Calculated properties

Q: What does SevenNet-l3i5 (machine-learned potential) give for rhombohedral ordered Hg<sub>0.5</sub>Zn<sub>0.5</sub>Se<sub>0.5</sub>Te<sub>0.5</sub> (R3m) (under biaxial strain of -3% in the (10-10) plane, other dimensions fixed) (remark: without LO-TO splitting)?
A: The highest Γ-point phonon frequency is 181 cm⁻¹.